Compound; Symmetry; Case; Functional; Calculated energy gap [eV]; measured
orthorhombic C1 Cr2 Mo1 N2; No. 38; -; r2SCAN meta-GGA; 0.0; -
tetragonal PZT 50/50 (Pb2ZrTiO6); No. 99; -; BLYP; 1.8; -
monoclinic Al1 As1 Ga3 N2 P1; No. 8; -; r2SCAN meta-GGA; 0.0; -
YCl3; P63/m; -; HSE06@PBE; 5.4; -
orthorhombic Mg3 S1 Se2; No. 36; -; HSE06@PBE; 3.8; -
monoclinic Nb1 O5 Ta1; No. 11; -1.2% uniaxial strain along [010]; DFT (PBE); 2.1; -
Se4 Sn1 Zr1; -; ultrathin sheet, +1% uniaxial strain along a shortest lattice vector; WC; 0.0; -
trigonal Al3 As2 P1; No. 156; -; PBE+D3(BJ); 1.4; -
tetragonal O9 Pb1 Sr3 Ti2; No. 123; -; DFT (PBE); 0.6; -
trigonal Al1 Cu2 O4 Sc1; No. 164; -; GW (G0W0@PBEsol); 3.1; -
tetragonal Ge1 O8 Si3; No. 81; +0.8% biaxial strain in the (001) plane; DFT (PBEsol); 5.1; -
orthorhombic Ge3 Si5; No. 25; -; DFT (PBEsol); 0.3; -
MgZnSe2; P3m1; -; GW (G0W0@PBE); 2.7; -
monoclinic O4 Ti1 V1; No. 7; +3% biaxial strain in the (010) plane, other dimensions held; DFT (PBEsol); 0.0; -
trigonal C3 Ge4 Si1; No. 156; -; DFT (PBE); 0.0; -
hexagonal S2 Sn1 Zn1; No. 187; -; rev-vdW-DF2; 1.2; -
lead(II) oxide (PbO); -; ultrathin sheet, +3% uniaxial strain in its plane, at right angles to a shortest lattice vector; DFT (PBEsol); 2.7; -
monoclinic Al1 Ga4 N6 Sc1; No. 8; -1.2% uniaxial strain along [001]; DFT-LDA; 2.4; -
orthorhombic F2 Hf1 I2; No. 65; +1.6% uniaxial strain along [100], other dimensions held; HSE06@PBE; 2.8; -
monoclinic Al2 In1 N6 Sc3; No. 5; -3% uniaxial strain along [001]; PBE0; 3.1; -
trigonal Al1 Ga5 P6; No. 156; -; GW (G0W0@PBE); 2.1; -
tetragonal Ba1 Ca1 Cl2 F2; No. 99; -; HSE06@PBE; 6.5; -
WS2; P63/mmc; +1% biaxial strain in the (0001) plane, other dimensions held; r2SCAN meta-GGA; 1.0; unstrained WS2 (P63/mmc): band gap 1.4 eV (indirect, bulk)
tetragonal Ca1 Co2 O4 Sr1; No. 139; +1.5% biaxial strain in the (110) plane; RPBE; 0.0; -